First-principles data

r2SCAN gives a hafnium dopant on an indium site neighboring the oxygen self-interstitial (Hf_In–O_i) in InGaZnO4 in #10 (with its cations ordered, on the In site with 6 O neighbours at a mean 2.19 Å, net spin 1 μB at charge +2 and 0 μB at charge +1) (remark: one charge would lose its carrier to a band) a mass-weighted displacement ΔQ between the charge states (+2/+1) of 2.95 amu^½ Å and a largest displacement of an atom between the charge states (+2/+1) of 0.16 Å.